Computed values

Hf5Ge3 [P63/mcm], -1% isotropic strain within the (0001) plane
functional: r²SCAN
strain normal to the (0001) plane: 0.444 %